DFT results

Formula  Symmetry  Case  Functional  Result
Ni2PtAl3  #156  -  rVV10  calculated E_gap 0.00 eV
Nb11W  Immm  -0.75% uniaxial strain along [010]  DFT (r2SCAN)  length of lattice vector a 4.669 Å; b lattice parameter 9.233 Å; lattice parameter c 9.908 Å; ρ 9.376 g/cm³; average distance from each atom to its closest neighbor 2.814 Å; shortest center-to-vertex distance in the W coordination polyhedron 2.793 Å